Calculated properties

Al3GaGe4Se4 (R-3m) by HSE06+D3 => density 4.193 g/cm³, mean distance to the nearest neighbour 2.441 Å, lattice constant a 7.749 Å, lattice constant c 34.60 Å
Cs2Mg2KTlTe4 (Cm) by N12 => mean electron effective mass 0.39 electron masses
Cs2AgBiBr6 (Fm-3m), +1.2% biaxial strain in the (001) plane by SCAN => mean electron effective mass 0.29 electron masses
HfCr4Zn3 (P4/mmm) by DFT-PBEsol (remark: not the ground state) => net magnetic moment 1.42 μB per atom